| Formula | Space group | Theory | Heat of formation [eV/atom] | observed |
|---|---|---|---|---|
| Sc2CuIn3 | Pmm2 | r2SCAN | -0.38 | - |
| Na4AuTl | Fmmm | r2SCAN | -0.21 | - |
| Ba2BiCl | R-3m | r2SCAN+rVV10 | -1.84 | - |
| Ni3Sn | Pmmn | r2SCAN | -0.12 | Ni3Sn (LT, P63/mmc): formation enthalpy -93.8 kJ/mol (298 K) |
| Ba2Sr5Bi3P2 | I4/mmm | r2SCAN+rVV10 | -1.12 | - |
| AmTe2O5Br | I4/mmm | r2SCAN+rVV10 | -1.74 | - |
| V12Pt3Ga | Pmmm | r2SCAN | -0.44 | - |
| Nb3Se4S2 | P3m1 | r2SCAN+rVV10 | -1.06 | - |
| KNpO3 | Pnma | r2SCAN | -2.99 | - |
| U3Fe4Ge4 | Immm | r2SCAN | -0.29 | - |
| LiSrCeCl6 | P-31c | r2SCAN+U | -2.56 | - |
| La3TiAl8 | R3m | r2SCAN | -0.42 | - |
| TlCeBr4 | C2/c | r2SCAN+U | -1.80 | - |
| YAuSi3 | P2/m | r2SCAN | -0.46 | - |
| K6SBr2Cl2 | C2/m | r2SCAN+rVV10 | -1.83 | - |
| TiRuP | Pnma | r2SCAN | -1.11 | - |
| Y3Rh3Ga8 | Immm | r2SCAN | -0.78 | - |
| Pb5Ga3F19 | I4cm | r2SCAN | -2.75 | - |
| Nb4AuIn | Cmmm | r2SCAN | -0.15 | - |
| YNb2O5N | P1 | r2SCAN | -2.91 | - |
| KMgCrTe3 | P21/m | r2SCAN+rVV10 | -0.84 | - |
| K2AuInI6 | R3 | r2SCAN+rVV10 | -0.88 | - |
| Pr7C3I10 | P-1 | r2SCAN+rVV10 | -1.38 | - |
| NaLa2WO6 | P21/c | r2SCAN+U | -3.04 | - |